Within DFT-r2SCAN, Sc2PtIn (P4/mmm) is found to have a hyperbolic bandwidth of 0.00 eV and a mean imaginary part of the interband dielectric function from 800 to 2500 nm of 27.
FePtAl (Cmcm) was studied in DFT-r2SCAN, where its density of states at the Fermi level equals 0.37 per eV per atom.
Within DFT-r2SCAN, Sr2AgAl4Si3 (P-4m2) is found to have a mean Bader basin volume V_Bader of Sr of 19.0 Å^3, a mean Bader basin volume V_Bader of Ag of 27.4 Å^3, a mean Bader basin volume V_Bader of Al of 11.3 Å^3 and a mean Bader basin volume V_Bader of Si of 32.4 Å^3.
Within r2SCAN+rVV10, RbKSiTe3 (P-1) is found to have a mean Bader basin volume V_Bader of Rb of 30.2 Å^3, a mean Bader basin volume V_Bader of K of 23.8 Å^3, a mean Bader basin volume V_Bader of Si of 16.5 Å^3 and a mean Bader basin volume V_Bader of Te of 53.6 Å^3.
Within DFT-r2SCAN, LaMnRhP2 (I-4m2) is found to have a heat of formation of -1.11 eV atom⁻¹.
Within r2SCAN+U, Ti3V5O16 (Cm) is found to have a Nv at 300 K of 7.6e+20 cm^-3, an energy offset ΔE to the next same-spin valence band of 0.02 eV and an energy separation between the spin-up and spin-down valence-band maxima of 1.58 eV.
Within DFT-r2SCAN, Y3PdSe2 (Fddd) is found to have a density of states at the Fermi level of 0.50 per eV per atom.
Within DFT-r2SCAN, FeNi6Pt5 (Immm) is found to have a volume scaling exponent of the magnetic moment of 0.76 and a bulk modulus (K) of 227 GPa.
Within r2SCAN+rVV10, C24H18CuN2O8 (P-1) is found to have a single-crystal elastic constant C11 of 13.0 GPa, a single-crystal elastic constant C12 of 8.6 GPa, a single-crystal elastic constant C13 of 10.4 GPa, a single-crystal elastic constant C22 of 63.9 GPa, a single-crystal elastic constant C23 of 10.4 GPa and a single-crystal elastic constant C33 of 97.0 GPa.
Within r2SCAN+rVV10, YHBrCl (P-6m2) is found to have an electron band mass of 2.00 mₑ.
MgNbNi6 (P4/mmm) was studied in DFT-r2SCAN, where its density of states at the Fermi level equals 0.53 per eV per atom.
Cu5Au4 (P-1) was studied in DFT-r2SCAN, where its volume-normalised absorption cross-section of a small spherical particle in water over 400–700 nm equals 29 μm²/μm³ and its volume-normalised absorption cross-section of a small spherical particle in water over 700–1350 nm equals 1.8 μm²/μm³.
Pd2CuAu2 (C2/m) was studied in DFT-r2SCAN, where its mean imaginary part of the interband dielectric function from 800 to 2500 nm equals 36.
KSr2SbCl8 (P2/m) was studied in r2SCAN+rVV10, where its electron band mass equals 1.30 mₑ.
Sc2FeGa (P4/mmm) was studied in DFT-r2SCAN, where its dNN(Sc–Fe) equals 2.78 Å and its dNN(Sc–Ga) equals 2.91 Å.
Within r2SCAN+rVV10, La9CSb5O4 (P4/n) is found to have a Vzz(O) of 0.88 ×10²¹ V/m², an oxygen electric field gradient (EFG) asymmetry parameter of 0.85, a magnitude of e²qQ/h at the O site of 0.544 MHz and a maximum oxygen nuclear quadrupole resonance (NQR) frequency of 0.147 MHz.